Relaxed structures from a DFT study of an O vacancy in a stack of monoclinic HfO2(010) between TiN(001) electrodes with 7.5 more O per nm²

They can include metastable forms and reference structures, such as a clean host or a free molecule. Learned potentials proposed many of the starting structures, and made any amorphous part.

A periodic cell (Hf56N60O127Ti60, net moment 1 μB), relaxed in r2SCAN:
303
Lattice="10.59 0 0 3.6134 10.0883 0 0.1705 -0.6816 30.7804" pbc="T T T"
Ti 1.574 4.243 0.047
Ti 12.753 8.487 0.047
Ti 3.889 5.971 0.059
Ti 3.291 1.72 0.171
N 10.09 4.832 0.219
N 5.952 5.484 0.246
N 8.294 7.231 0.161
N 9.582 0.373 0.342
N 1.221 2.162 0.321
N 7.575 3.093 0.337
N 3.59 3.852 0.302
N 12.431 6.376 0.264
N 4.26 7.978 0.345
N 10.706 8.889 0.259
N 5.303 1.426 0.357
N 6.583 9.698 0.351
Ti 10.021 4.719 2.146
Ti 8.318 7.224 2.109
Ti 7.691 3.014 2.241
Ti 9.451 0.495 2.301
N 7.39 0.913 2.257
Ti 5.344 1.334 2.34
Ti 1.173 2.175 2.319
N 12.094 4.279 2.273
N 8.015 5.143 2.3
Ti 5.979 5.539 2.287
N 3.899 5.949 2.311
Ti 12.405 6.378 2.318
N 12.741 8.468 2.328
Ti 10.656 8.904 2.262
Ti 6.596 9.68 2.331
N 0.925 0.047 2.366
N 3.263 1.745 2.351
N 9.736 2.612 2.392
N 5.635 3.444 2.391
Ti 3.61 3.859 2.37
N 10.35 6.802 2.381
N 6.293 7.611 2.388
Ti 4.244 8.039 2.371
N 8.637 9.299 2.366
Ti 12.073 4.29 4.432
Ti 0.899 0.071 4.488
N 9.436 0.491 4.459
Ti 7.383 0.909 4.475
N 5.328 1.328 4.485
Ti 3.276 1.751 4.459
N 1.203 2.178 4.46
Ti 9.726 2.625 4.461
N 7.694 3.024 4.486
Ti 5.66 3.442 4.494
N 3.574 3.855 4.47
N 10.051 4.702 4.456
Ti 8.03 5.11 4.486
N 5.969 5.526 4.472
Ti 3.894 5.953 4.478
N 12.409 6.381 4.473
Ti 10.348 6.797 4.461
N 8.327 7.205 4.493
Ti 6.305 7.615 4.52
N 4.213 8.053 4.476
Ti 12.717 8.468 4.454
N 10.684 8.883 4.46
Ti 8.651 9.283 4.484
N 6.585 9.731 4.486
N 0.913 0.076 6.593
Ti 9.421 0.487 6.599
Ti 5.312 1.323 6.643
N 3.249 1.771 6.575
Ti 1.194 2.229 6.613
N 9.743 2.609 6.582
N 5.636 3.437 6.622
Ti 3.544 3.863 6.575
N 12.085 4.297 6.562
N 8.028 5.105 6.568
Ti 5.974 5.527 6.625
N 3.889 5.957 6.642
Ti 4.178 8.051 6.577
N 12.743 8.464 6.557
N 8.643 9.297 6.553
Ti 6.617 9.738 6.625
N 7.373 0.907 6.689
Ti 7.721 3.002 6.68
Ti 12.398 6.369 6.654
N 10.363 6.766 6.651
N 6.283 7.631 6.675
Ti 10.685 8.895 6.699
Ti 10.06 4.683 6.833
Ti 8.358 7.19 6.785
N 9.462 0.395 8.583
N 5.176 1.445 8.61
N 1.205 2.215 8.603
N 3.524 3.922 8.615
N 4.2 8.058 8.642
N 10.799 8.817 8.61
N 6.571 9.751 8.628
N 7.676 3.016 8.684
N 5.949 5.529 8.679
N 12.426 6.428 8.699
N 8.287 7.081 8.723
Ti 0.885 0.1 8.76
N 10.08 4.676 8.786
Ti 5.622 3.416 8.89
Ti 3.893 5.937 8.859
Ti 6.227 7.66 8.871
Ti 7.471 0.843 9.014
Ti 3.15 1.952 9.198
Ti 12.789 8.404 9.237
Ti 10.353 6.893 9.28
Ti 9.672 2.619 9.49
Ti 12.128 4.142 9.461
Ti 7.969 5.101 9.543
Ti 8.314 9.842 9.674
O 1.035 0.392 10.515
O 6.42 0.359 10.49
O 8.635 1.293 10.604
O 2.71 3.068 10.73
O 5.56 3.293 10.68
O 3.728 0.842 10.81
O 10.872 3.097 10.83
O 3.9 5.884 10.828
O 11.296 7.823 10.814
O 6.051 7.931 10.817
O 9.298 6.201 10.871
O 8.586 3.74 10.978
O 11.937 5.308 11.002
O 13.622 8.417 11.007
O 6.891 5.526 11.06
O 8.529 8.621 11.119
Hf 5.162 4.78 11.947
Hf 4.795 9.107 11.889
Hf 10.229 4.732 11.953
Hf 10.246 9.162 12.032
Hf 12.844 6.803 12.079
Hf 7.574 7.072 12.164
Hf 2.985 1.938 12.391
Hf 8.288 2.123 12.364
O 1.461 0.759 13.026
O 6.795 0.862 13.045
O 4.432 3.279 13.269
O 11.375 5.845 13.319
O 6.098 5.974 13.303
O 9.733 3.276 13.409
O 3.492 5.72 13.433
O 11.65 8.333 13.398
O 6.349 8.434 13.406
O 7.073 3.35 13.499
O 8.741 5.731 13.47
O 3.681 8.251 13.454
O 9.023 8.278 13.504
O 9.369 0.79 13.588
O 4.132 0.806 13.677
O 1.866 3.119 13.794
Hf 10.947 1.848 14.389
Hf 5.713 1.964 14.407
Hf 4.964 7.047 14.524
Hf 10.241 6.957 14.529
Hf 3.153 4.287 14.846
Hf 8.376 4.223 14.903
Hf 12.879 9.205 14.855
Hf 7.61 9.265 14.892
O 0.361 0.215 15.596
O 5.682 0.265 15.613
O 4.784 5.335 15.671
O 10.014 5.304 15.706
O 6.957 2.836 15.984
O 9.67 2.81 15.994
O 4.238 2.851 15.96
O 3.497 7.853 16.038
O 6.17 7.919 15.976
O 11.468 7.872 15.961
O 8.806 7.884 16.061
O 8.327 0.242 16.314
O 3.001 0.291 16.314
O 2.113 5.232 16.289
O 7.422 5.336 16.299
Hf 5.758 4.233 17.061
Hf 11.012 4.232 17.087
Hf 4.927 9.271 17.067
Hf 10.234 9.274 17.05
Hf 3.106 1.927 17.529
Hf 8.357 1.941 17.478
Hf 7.54 7.01 17.512
Hf 12.825 6.985 17.501
O 1.355 0.909 18.161
O 6.656 0.89 18.185
O 5.837 5.933 18.215
O 11.123 5.926 18.21
O 4.515 3.326 18.523
O 9.781 3.333 18.535
O 3.669 8.377 18.546
O 1.859 3.339 18.552
O 7.152 3.345 18.608
O 6.319 8.403 18.6
O 8.972 8.396 18.561
O 11.625 8.374 18.595
O 9.292 0.88 18.946
O 3.186 5.914 18.922
O 8.479 5.93 18.939
O 4.008 0.885 18.966
Hf 11 1.947 19.647
Hf 5.737 1.957 19.663
Hf 4.889 7.002 19.655
Hf 10.182 7.01 19.662
Hf 3.125 4.214 20.079
Hf 8.413 4.218 20.091
Hf 7.597 9.246 20.099
Hf 12.883 9.257 20.09
O 0.409 0.224 20.75
O 5.699 0.233 20.775
O 4.822 5.29 20.793
O 10.124 5.288 20.789
O 1.694 2.83 21.094
O 6.986 2.834 21.131
O 6.164 7.865 21.113
O 11.457 7.871 21.121
O 4.341 2.825 21.171
O 9.633 2.818 21.168
O 3.518 7.878 21.215
O 8.814 7.874 21.204
O 3.046 0.228 21.547
O 8.343 0.234 21.549
O 2.184 5.286 21.512
O 7.466 5.294 21.523
Hf 5.774 4.224 22.24
Hf 11.07 4.208 22.221
Hf 4.947 9.257 22.256
Hf 10.244 9.265 22.264
Hf 3.079 1.939 22.667
Hf 8.367 1.941 22.682
Hf 7.552 7.01 22.683
Hf 12.849 6.993 22.684
O 1.346 0.886 23.363
O 6.644 0.883 23.397
O 11.191 5.877 23.435
O 5.891 5.894 23.467
O 1.844 3.318 23.747
O 4.502 3.343 23.681
O 9.793 3.342 23.665
O 6.344 8.4 23.725
O 8.988 8.391 23.737
O 7.128 3.322 23.762
O 3.694 8.391 23.773
O 11.637 8.379 23.75
O 8.58 5.912 24.023
O 3.996 0.906 24.141
O 9.277 0.882 24.138
O 3.27 5.917 24.054
Hf 10.983 1.957 24.834
Hf 10.222 6.993 24.824
Hf 5.69 1.968 24.87
Hf 4.92 7.025 24.855
Hf 3.064 4.216 25.18
Hf 8.338 4.254 25.184
Hf 7.551 9.292 25.31
Hf 12.867 9.261 25.323
O 10.849 0.325 26.043
O 5.572 0.311 26.109
O 9.551 2.938 26.221
O 11.506 7.874 26.244
O 6.153 7.993 26.209
O 1.636 2.797 26.323
O 6.912 2.871 26.327
O 4.309 2.992 26.274
O 4.51 5.536 26.284
O 9.834 5.482 26.258
O 8.839 7.93 26.298
O 7.207 5.343 26.413
O 12.477 5.253 26.402
O 3.559 7.962 26.452
O 8.159 0.276 26.691
O 2.894 0.37 26.666
Hf 10.265 9.109 27.341
Hf 5.003 9.279 27.364
Hf 10.992 4.154 27.537
Hf 5.711 4.416 27.612
Hf 8.315 2.067 27.686
Hf 2.815 6.456 27.744
Hf 3.175 2.111 27.805
Hf 8.304 6.506 27.755
O 10.031 2.618 28.612
O 11.667 5.699 28.65
O 4.929 2.809 28.716
O 6.603 5.92 28.722
O 9.956 7.486 28.743
O 0.613 0.294 28.943
O 1.927 3.289 28.907
O 7.258 3.403 28.913
O 9.246 5.038 28.854
O 4.052 5.347 28.895
O 7.674 8.132 28.904
O 12.999 7.925 29.044
O 5.247 8.17 29.047
O 6.309 -0.161 29.116
O 3.298 0.744 29.199
O 8.52 0.789 29.24
Ti 10.235 1.391 30.048
Ti 10.579 6.122 30.153
Ti 8.882 8.606 30.225
Ti 6.421 7.074 30.263
Ti 8.197 4.343 30.431
Ti 5.762 2.827 30.476
Ti 4.806 9.278 30.562
Ti 7.468 0.295 30.705

A periodic cell (Hf56N60O127Ti60), relaxed in r2SCAN:
303
Lattice="10.59 0 0 3.6134 10.0883 0 0.1705 -0.6816 30.7804" pbc="T T T"
Ti 3.852 5.983 0.048
Ti 1.541 4.244 0.055
Ti 12.707 8.495 0.053
Ti 3.252 1.715 0.174
N 10.05 4.842 0.221
N 5.914 5.498 0.246
N 8.262 7.231 0.16
N 9.549 0.376 0.344
N 1.187 2.164 0.321
N 7.523 3.107 0.345
N 3.553 3.858 0.307
N 12.393 6.38 0.264
N 4.223 7.979 0.349
N 10.671 8.898 0.265
N 5.266 1.426 0.355
N 6.545 9.7 0.351
Ti 8.279 7.231 2.112
Ti 7.651 3.024 2.246
Ti 9.981 4.727 2.151
Ti 9.413 0.507 2.296
N 7.352 0.922 2.257
Ti 5.299 1.338 2.345
Ti 1.135 2.184 2.328
N 12.054 4.285 2.276
N 7.974 5.152 2.311
Ti 5.937 5.551 2.288
N 3.857 5.955 2.319
Ti 12.364 6.377 2.322
N 12.702 8.475 2.332
Ti 10.615 8.911 2.274
Ti 6.556 9.684 2.341
N 0.883 0.052 2.372
N 3.224 1.751 2.35
N 9.694 2.619 2.397
N 5.592 3.454 2.397
Ti 3.568 3.865 2.372
N 10.309 6.808 2.388
N 6.252 7.615 2.392
Ti 4.199 8.046 2.377
N 8.595 9.305 2.369
Ti 12.033 4.298 4.436
Ti 0.852 0.076 4.491
N 9.393 0.5 4.462
Ti 7.342 0.919 4.473
N 5.287 1.336 4.474
Ti 3.231 1.756 4.46
N 1.162 2.183 4.463
Ti 9.69 2.638 4.466
N 7.652 3.035 4.492
Ti 5.614 3.457 4.497
N 3.531 3.859 4.477
N 10.009 4.71 4.461
Ti 7.986 5.119 4.49
N 5.925 5.533 4.479
Ti 3.851 5.956 4.497
N 12.366 6.389 4.479
Ti 10.31 6.799 4.465
N 8.284 7.214 4.504
Ti 6.258 7.618 4.526
N 4.167 8.059 4.479
Ti 12.67 8.474 4.454
N 10.64 8.893 4.464
Ti 8.611 9.286 4.486
N 6.54 9.737 4.48
N 0.866 0.079 6.596
Ti 9.371 0.494 6.61
Ti 5.279 1.342 6.608
N 3.214 1.766 6.606
Ti 1.147 2.234 6.599
N 9.698 2.615 6.596
N 5.593 3.443 6.631
Ti 3.501 3.869 6.595
N 12.041 4.304 6.574
N 7.984 5.124 6.595
Ti 5.933 5.524 6.646
Ti 4.123 8.06 6.58
N 12.687 8.486 6.568
N 8.591 9.319 6.579
Ti 6.572 9.736 6.594
N 7.337 0.922 6.673
Ti 7.678 3.015 6.67
N 3.843 5.96 6.663
Ti 12.347 6.387 6.674
N 10.313 6.783 6.674
N 6.229 7.634 6.674
Ti 10.639 8.912 6.663
Ti 8.309 7.201 6.752
Ti 10.017 4.693 6.85
N 9.419 0.407 8.593
N 5.218 1.398 8.582
N 1.166 2.177 8.586
N 3.5 3.895 8.622
N 10.622 8.875 8.635
N 6.541 9.722 8.609
N 7.625 3.029 8.709
N 5.909 5.513 8.69
N 12.384 6.514 8.683
N 8.238 7.265 8.733
N 4.148 8.067 8.654
Ti 0.838 0.102 8.756
N 10.012 4.671 8.778
Ti 3.857 5.951 8.818
Ti 5.548 3.403 8.919
Ti 6.202 7.708 8.853
Ti 7.367 0.875 9.028
Ti 3.202 1.753 9.107
Ti 10.32 6.91 9.243
Ti 12.751 8.435 9.27
Ti 12.133 3.986 9.45
Ti 8.519 9.551 9.402
Ti 9.61 2.581 9.451
Ti 7.936 5.039 9.539
O 1.012 0.409 10.531
O 6.356 0.359 10.515
O 8.574 1.272 10.613
O 3.798 0.672 10.658
O 2.659 2.939 10.683
O 5.418 3.245 10.743
O 10.818 3.065 10.791
O 9.265 6.184 10.83
O 11.302 7.812 10.805
O 6.005 7.938 10.849
O 3.878 5.864 10.85
O 8.542 3.722 10.985
O 11.931 5.26 10.955
O 13.636 8.411 11.036
O 6.855 5.513 11.061
O 8.547 8.581 11.098
Hf 10.21 4.722 11.897
Hf 4.807 9.151 11.893
Hf 5.145 4.801 11.968
Hf 12.851 6.746 12.03
Hf 10.241 9.153 12.021
Hf 3.306 1.788 12.147
Hf 7.577 7.073 12.13
Hf 8.342 2.091 12.38
O 1.627 1.113 13.027
O 6.867 0.837 13.071
O 4.306 3.267 13.312
O 11.416 5.741 13.311
O 6.117 5.986 13.327
O 9.835 3.261 13.403
O 8.773 5.706 13.44
O 11.67 8.269 13.385
O 6.353 8.489 13.409
O 7.093 3.328 13.497
O 3.504 5.724 13.462
O 9.043 8.237 13.492
O 3.726 8.292 13.472
O 4.275 0.738 13.636
O 9.43 0.746 13.575
Hf 5.764 1.945 14.434
Hf 10.972 1.813 14.452
Hf 10.29 6.926 14.499
Hf 4.991 7.082 14.524
Hf 12.893 9.171 14.844
Hf 8.416 4.216 14.898
Hf 3.258 4.33 14.949
Hf 7.671 9.239 14.89
O 0.398 0.183 15.575
O 5.733 0.262 15.626
O 1.727 2.964 15.59
O 4.804 5.348 15.712
O 10.05 5.293 15.693
O 11.494 7.871 15.95
O 7.025 2.83 15.983
O 9.667 2.799 15.985
O 4.392 2.861 15.984
O 3.537 7.862 16.046
O 6.214 7.905 15.973
O 8.853 7.87 16.05
O 8.381 0.23 16.318
O 3.058 0.271 16.296
O 7.46 5.336 16.282
O 2.175 5.352 16.297
Hf 11.11 4.214 17.011
Hf 5.839 4.212 17.088
Hf 4.975 9.259 17.073
Hf 10.279 9.265 17.056
Hf 3.154 1.923 17.481
Hf 8.407 1.937 17.475
Hf 7.584 7.008 17.508
Hf 12.859 7.014 17.518
O 1.38 0.935 18.1
O 6.694 0.893 18.181
O 5.885 5.933 18.219
O 11.157 5.917 18.186
O 1.925 3.341 18.496
O 4.56 3.332 18.525
O 9.848 3.34 18.498
O 7.2 3.348 18.601
O 3.714 8.393 18.551
O 6.356 8.408 18.588
O 9.006 8.391 18.551
O 11.653 8.388 18.602
O 4.035 0.89 18.937
O 9.332 0.886 18.95
O 3.221 5.931 18.931
O 8.518 5.927 18.933
Hf 11.043 1.956 19.622
Hf 10.225 6.998 19.647
Hf 5.771 1.953 19.659
Hf 4.927 7.001 19.655
Hf 3.164 4.216 20.064
Hf 8.461 4.219 20.086
Hf 7.633 9.252 20.091
Hf 12.923 9.266 20.096
O 0.457 0.229 20.731
O 5.73 0.233 20.764
O 4.858 5.288 20.786
O 10.163 5.289 20.783
O 1.733 2.84 21.064
O 7.024 2.833 21.12
O 6.202 7.87 21.103
O 11.493 7.869 21.117
O 4.377 2.825 21.165
O 9.675 2.816 21.153
O 3.556 7.885 21.215
O 8.848 7.876 21.194
O 3.082 0.233 21.538
O 8.38 0.234 21.549
O 2.223 5.286 21.509
O 7.505 5.292 21.514
Hf 5.809 4.223 22.235
Hf 11.109 4.207 22.216
Hf 4.981 9.261 22.252
Hf 10.276 9.261 22.26
Hf 3.111 1.944 22.66
Hf 8.399 1.945 22.677
Hf 7.584 7.012 22.674
Hf 12.879 6.996 22.68
O 1.371 0.894 23.348
O 6.671 0.887 23.384
O 11.218 5.879 23.428
O 5.919 5.899 23.454
O 1.874 3.32 23.737
O 4.53 3.347 23.675
O 9.821 3.343 23.653
O 6.374 8.403 23.717
O 9.019 8.391 23.729
O 7.157 3.323 23.754
O 3.724 8.394 23.77
O 11.665 8.38 23.75
O 8.606 5.914 24.016
O 4.021 0.908 24.131
O 9.301 0.884 24.137
O 3.295 5.92 24.051
Hf 11.006 1.959 24.83
Hf 10.248 6.991 24.823
Hf 5.713 1.969 24.862
Hf 4.946 7.023 24.852
Hf 3.086 4.222 25.182
Hf 8.359 4.26 25.183
Hf 7.577 9.297 25.306
Hf 12.893 9.264 25.326
O 10.882 0.323 26.034
O 5.603 0.309 26.097
O 9.566 2.936 26.212
O 9.85 5.483 26.25
O 11.532 7.87 26.249
O 6.179 7.993 26.205
O 1.652 2.802 26.317
O 6.924 2.876 26.32
O 4.325 2.988 26.27
O 4.531 5.534 26.272
O 8.861 7.933 26.294
O 7.22 5.344 26.406
O 12.494 5.253 26.402
O 3.583 7.967 26.455
O 8.185 0.275 26.695
O 2.923 0.375 26.659
Hf 10.285 9.109 27.346
Hf 5.034 9.281 27.366
Hf 11 4.154 27.536
Hf 5.719 4.414 27.607
Hf 8.319 2.074 27.683
Hf 2.802 6.478 27.745
Hf 3.176 2.122 27.807
Hf 8.297 6.518 27.753
O 10.032 2.621 28.609
O 11.655 5.707 28.643
O 4.917 2.821 28.724
O 6.597 5.918 28.717
O 9.942 7.492 28.744
O 9.236 5.046 28.847
O 0.587 0.274 28.934
O 1.919 3.294 28.905
O 7.256 3.409 28.903
O 4.034 5.36 28.893
O 7.653 8.138 28.899
O 12.961 7.937 29.048
O 5.22 8.152 29.043
O 6.286 -0.156 29.111
O 3.26 0.747 29.193
O 8.491 0.81 29.249
Ti 10.224 1.377 30.034
Ti 10.558 6.118 30.152
Ti 8.86 8.613 30.221
Ti 6.398 7.068 30.266
Ti 8.174 4.355 30.422
Ti 5.726 2.837 30.493
Ti 4.775 9.259 30.562
Ti 7.431 0.311 30.712

A periodic cell (Hf56N60O127Ti60, net moment 1 μB), relaxed in HSE06:
303
Lattice="10.59 0 0 3.6134 10.0883 0 0.1705 -0.6816 30.7804" pbc="T T T"
Ti 1.623 4.253 0.076
Ti 3.906 5.946 0.098
Ti 12.734 8.464 0.081
Ti 3.284 1.739 0.203
N 8.291 7.26 0.186
N 1.219 2.151 0.346
N 3.585 3.849 0.323
N 10.09 4.874 0.25
N 5.973 5.508 0.258
N 12.429 6.384 0.291
N 10.717 8.865 0.29
N 9.609 0.351 0.366
N 5.298 1.418 0.382
N 7.543 3.112 0.371
N 4.273 7.981 0.376
N 6.56 9.693 0.382
Ti 9.998 4.734 2.12
Ti 8.326 7.24 2.115
N 7.392 0.916 2.242
Ti 9.459 0.494 2.282
Ti 5.342 1.309 2.342
Ti 1.165 2.193 2.345
Ti 7.668 2.991 2.29
N 12.089 4.283 2.276
N 8.02 5.156 2.317
Ti 5.984 5.58 2.335
N 3.904 5.944 2.31
N 12.748 8.465 2.347
Ti 10.671 8.928 2.293
N 0.926 0.046 2.389
N 3.262 1.752 2.365
N 9.742 2.61 2.404
N 5.629 3.445 2.401
Ti 3.65 3.864 2.416
Ti 12.415 6.354 2.352
N 10.349 6.791 2.414
N 6.299 7.612 2.397
Ti 4.228 8.03 2.399
N 8.633 9.305 2.392
Ti 6.593 9.659 2.361
Ti 12.055 4.267 4.426
Ti 0.888 0.094 4.486
N 9.437 0.488 4.458
Ti 7.386 0.907 4.476
N 5.332 1.331 4.487
Ti 3.29 1.732 4.462
N 1.205 2.17 4.46
Ti 9.714 2.634 4.454
N 7.698 3.037 4.483
Ti 5.671 3.438 4.492
N 3.569 3.849 4.469
N 10.056 4.697 4.458
Ti 8.036 5.109 4.486
N 5.976 5.52 4.47
Ti 3.895 5.951 4.478
N 12.407 6.386 4.473
Ti 10.348 6.799 4.461
N 8.327 7.21 4.494
Ti 6.328 7.631 4.527
N 4.222 8.057 4.477
Ti 12.71 8.475 4.456
N 10.685 8.87 4.462
Ti 8.667 9.272 4.493
N 6.588 9.738 4.485
N 3.252 1.77 6.549
Ti 3.564 3.872 6.545
N 8.033 5.115 6.534
Ti 4.142 8.044 6.531
N 12.755 8.46 6.547
N 8.641 9.298 6.542
N 0.918 0.068 6.579
Ti 9.428 0.512 6.594
Ti 1.199 2.251 6.582
N 9.75 2.602 6.557
Ti 7.71 2.976 6.65
N 5.634 3.438 6.605
N 12.082 4.296 6.554
Ti 5.967 5.552 6.591
N 3.889 5.961 6.641
Ti 12.398 6.325 6.605
N 10.363 6.751 6.634
Ti 10.712 8.919 6.648
Ti 6.629 9.718 6.6
N 7.375 0.903 6.707
Ti 5.308 1.323 6.666
N 6.292 7.626 6.672
Ti 10.055 4.665 6.825
Ti 8.389 7.174 6.813
N 9.473 0.401 8.559
N 5.146 1.469 8.586
N 1.231 2.223 8.574
N 3.513 3.922 8.585
N 4.213 8.059 8.618
N 10.843 8.796 8.576
N 6.577 9.761 8.604
Ti 0.894 0.086 8.726
N 7.668 3.043 8.654
N 5.955 5.521 8.654
N 12.409 6.4 8.689
N 8.288 7.038 8.69
N 10.084 4.65 8.761
Ti 3.88 5.954 8.823
Ti 6.181 7.65 8.839
Ti 5.647 3.438 8.857
Ti 7.502 0.781 8.966
Ti 3.121 2.009 9.159
Ti 10.425 6.922 9.243
Ti 12.842 8.39 9.174
Ti 12.11 4.186 9.428
Ti 9.648 2.643 9.489
Ti 7.972 5.143 9.517
Ti 4.649 -0.202 9.689
O 6.417 0.324 10.419
O 1.03 0.379 10.47
O 8.614 1.31 10.566
O 5.55 3.316 10.634
O 2.679 3.076 10.691
O 3.714 0.88 10.786
O 10.851 3.108 10.788
O 3.879 5.886 10.798
O 9.292 6.205 10.823
O 11.281 7.815 10.81
O 6.039 7.933 10.79
O 8.582 3.747 10.952
O 11.922 5.302 10.977
O 6.894 5.534 11.025
O 13.619 8.412 10.965
O 8.507 8.637 11.084
Hf 10.207 4.747 11.925
Hf 5.152 4.798 11.903
Hf 4.781 9.113 11.856
Hf 12.832 6.811 12.046
Hf 10.233 9.165 11.998
Hf 7.562 7.084 12.133
Hf 8.281 2.129 12.336
Hf 2.966 1.967 12.375
O 1.439 0.781 12.984
O 6.771 0.878 12.988
O 4.429 3.296 13.241
O 11.358 5.865 13.281
O 6.083 5.991 13.26
O 9.729 3.281 13.385
O 3.481 5.735 13.419
O 3.668 8.259 13.429
O 6.336 8.443 13.387
O 11.63 8.351 13.386
O 7.08 3.34 13.496
O 8.736 5.737 13.451
O 9.006 8.279 13.471
O 9.348 0.803 13.584
O 4.11 0.829 13.666
O 1.868 3.119 13.795
Hf 10.936 1.851 14.373
Hf 5.708 1.967 14.387
Hf 10.232 6.966 14.507
Hf 4.957 7.055 14.5
Hf 3.161 4.299 14.833
Hf 12.872 9.21 14.839
Hf 8.379 4.226 14.889
Hf 7.603 9.276 14.871
O 0.359 0.219 15.576
O 5.685 0.265 15.581
O 4.789 5.34 15.649
O 10.016 5.309 15.687
O 11.464 7.876 15.948
O 6.955 2.844 15.976
O 9.665 2.822 15.984
O 4.239 2.863 15.951
O 3.493 7.863 16.025
O 6.166 7.929 15.958
O 8.799 7.898 16.045
O 8.324 0.241 16.312
O 3.002 0.293 16.311
O 2.114 5.23 16.286
O 7.423 5.335 16.293
Hf 10.232 9.278 17.04
Hf 5.759 4.237 17.052
Hf 11.008 4.24 17.082
Hf 4.928 9.278 17.058
Hf 3.105 1.929 17.526
Hf 8.352 1.942 17.472
Hf 7.537 7.011 17.502
Hf 12.823 6.987 17.493
O 1.357 0.912 18.156
O 6.652 0.893 18.175
O 5.837 5.937 18.206
O 11.124 5.931 18.203
O 4.515 3.322 18.519
O 9.78 3.329 18.53
O 3.668 8.373 18.54
O 1.858 3.336 18.553
O 7.151 3.34 18.607
O 6.317 8.398 18.595
O 8.97 8.39 18.554
O 11.622 8.37 18.59
O 9.291 0.884 18.947
O 3.185 5.919 18.923
O 8.479 5.933 18.938
O 4.008 0.888 18.968
Hf 10.997 1.946 19.649
Hf 5.733 1.955 19.664
Hf 4.886 7 19.654
Hf 10.178 7.008 19.663
Hf 3.125 4.218 20.081
Hf 8.413 4.221 20.091
Hf 7.596 9.249 20.098
Hf 12.883 9.26 20.09
O 0.404 0.223 20.752
O 5.696 0.23 20.774
O 4.82 5.287 20.792
O 10.121 5.286 20.79
O 1.693 2.835 21.1
O 6.985 2.837 21.135
O 6.162 7.871 21.112
O 11.456 7.876 21.121
O 4.339 2.831 21.177
O 9.632 2.825 21.175
O 3.515 7.883 21.22
O 8.811 7.879 21.208
O 7.462 5.291 21.529
O 12.77 5.283 21.522
O 3.043 0.226 21.554
O 8.342 0.231 21.558
Hf 5.774 4.222 22.248
Hf 11.07 4.207 22.232
Hf 4.948 9.256 22.264
Hf 10.246 9.264 22.271
Hf 3.076 1.935 22.677
Hf 8.366 1.936 22.693
Hf 7.548 7.003 22.69
Hf 12.844 6.989 22.693
O 1.346 0.885 23.37
O 6.645 0.884 23.402
O 11.186 5.878 23.441
O 5.886 5.894 23.47
O 4.503 3.334 23.694
O 9.795 3.328 23.681
O 6.342 8.391 23.73
O 8.987 8.38 23.745
O 1.845 3.311 23.763
O 7.129 3.318 23.775
O 3.69 8.38 23.785
O 11.635 8.372 23.757
O 8.571 5.908 24.044
O 3.261 5.912 24.075
O 3.995 0.905 24.16
O 9.273 0.882 24.166
Hf 10.213 6.99 24.837
Hf 10.986 1.947 24.855
Hf 5.693 1.964 24.886
Hf 4.911 7.013 24.867
Hf 3.069 4.21 25.204
Hf 8.344 4.245 25.207
Hf 7.554 9.289 25.322
Hf 12.868 9.257 25.343
O 5.583 0.297 26.115
O 10.863 0.304 26.054
O 11.492 7.886 26.244
O 6.146 7.992 26.207
O 1.647 2.789 26.341
O 6.93 2.854 26.339
O 9.566 2.937 26.253
O 4.321 2.986 26.298
O 4.518 5.523 26.299
O 9.838 5.476 26.278
O 8.837 7.923 26.321
O 12.492 5.237 26.447
O 7.222 5.323 26.451
O 3.555 7.946 26.483
O 8.175 0.263 26.743
O 2.907 0.351 26.707
Hf 10.266 9.104 27.366
Hf 5.013 9.254 27.383
Hf 11.003 4.141 27.567
Hf 5.721 4.409 27.646
Hf 8.327 2.064 27.719
Hf 3.189 2.105 27.836
Hf 2.827 6.437 27.789
Hf 8.327 6.489 27.784
O 10.053 2.601 28.646
O 11.665 5.69 28.686
O 6.621 5.925 28.749
O 4.934 2.812 28.752
O 9.961 7.479 28.77
O 1.939 3.287 28.932
O 7.272 3.408 28.919
O 9.252 5.033 28.902
O 4.076 5.343 28.926
O 7.696 8.121 28.944
O 0.629 0.26 28.97
O 13.013 7.899 29.092
O 5.28 8.163 29.086
O 6.333 -0.178 29.154
O 3.309 0.757 29.242
O 8.527 0.821 29.307
Ti 10.285 1.353 30.04
Ti 10.578 6.08 30.178
Ti 8.909 8.582 30.225
Ti 6.438 7.035 30.293
Ti 5.712 2.838 30.534
Ti 8.128 4.309 30.468
Ti 4.836 9.228 30.602
Ti 7.445 0.349 30.749
